First-principles data

## Ca2Cu3O5 in Cmmm
r2SCAN meta-GGA results
density: 4.96 g/cm3
energy above the convex hull of competing phases: 26 meV/atom
cohesive energy: 4.75 eV per atom

## tetragonal YMnSi (yttrium manganese silicide) in No. 129
DFT (PBE) results
density: 5.17 g/cm3
cohesive energy: 4.80 eV per atom
electronic density of states at the Fermi level N(EF): 0.76 per eV per atom